The neutral point defect V_N in cubic Cs2FeNiC6N6 in Fm-3m, no. 225 (32-atom host supercell, chemical potentials taken from the elemental phases) was studied in HSE06 (remark: doubtful: it includes the strain energy of another functional's geometry), where its energy of formation equals 6.03 eV.